β-phase Si3N4 (0001) facet with areal densities [Si-H] = 6.0 nm⁻² and [NH] = 6.0 nm⁻², reaction Si-H* + Ru(dmbd)(CO)3 → Si-Ru(CO)3(dmbd·H)* (Ru(dmbd)(CO)3 = tricarbonyl(2,3-dimethylbutadiene)ruthenium), 1.50 nm² slab cell, gas phase at 10 Pa by transition-state theory on r2SCAN+rVV10 (remark: this method missed its lab check on sticking probabilities; with estimated vibrations) → log10 of the first-order pre-exponential factor for reaction of the adsorbed species in s⁻¹ at 250 °C 13.3, log10(k/s⁻¹) from the adsorbed state at 250 °C -5.7
tungsten (110) surface with an ordered (2×1) oxygen adlayer in three-fold hollows at half-monolayer coverage, reaction Ru(EtCp)2 → Ru(EtCp)* + EtCp* (Ru(EtCp)2 = bis(ethylcyclopentadienyl)ruthenium), 1.13 nm² slab cell, gas phase at 10 Pa by transition-state theory on r2SCAN+rVV10 (remark: this method missed its lab check on sticking probabilities; the saddle covers only part of the step; with estimated vibrations) → log10 of the first-order pre-exponential factor for reaction of the adsorbed species in s⁻¹ at 250 °C 12.4, log10(k/s⁻¹) from the adsorbed state at 250 °C 0.7
clean TiN(100), reaction Ru(cymene)(chd) → Ru(cymene)* + chd* (Ru(cymene)(chd) = (1,3-cyclohexadiene)(p-cymene)ruthenium) at a full inhibitor layer of acetic acid (bound by AcOH → C2H3O2* + ½ H2; 5.6 per nm²), less one molecule per cell,, 1.78 nm² slab cell, gas phase at 10 Pa by transition-state theory on r2SCAN+rVV10 (remark: not checked against measurements; from a constrained structure, not a true saddle; with estimated vibrations) → log10 of the first-order pre-exponential factor for reaction of the adsorbed species in s⁻¹ at 250 °C 12.6, log10(k/s⁻¹) from the adsorbed state at 250 °C -38.8
Mo(110), with half a layer of O in threefold hollows (2×1), reaction MoO2Cl2 → MoOCl2* + O*, 1.12 nm² cell, gas at 10 Pa by transition-state theory on r2SCAN+rVV10 (remark: this method missed its lab check on sticking probabilities; a bond of the adsorbed molecule is much longer than in the gas; a higher saddle may lie on the way; with estimated vibrations) → log10 of the first-order pre-exponential factor for reaction of the adsorbed species in s⁻¹ at 250 °C 12.4, log10(k/s⁻¹) from the adsorbed state at 250 °C 9.1